Computed values

| Compound | Symmetry | System | Theory | Remark | Work function Φ (of the face with Ni) [eV] |
|---|---|---|---|---|---|
| Rh | Fm-3m | cleavage through a sheet of Ni on Rh sites in the (111) plane, 4.0 Ni per nm² or 1 per 4 primitive cells of the plane, neutral cell, cut between atomic planes 2.19 Å apart, with Ni on the relaxed surface after cleaving | r²SCAN | r2SCAN probably overstates the clean faces' magnetism | 5.0 |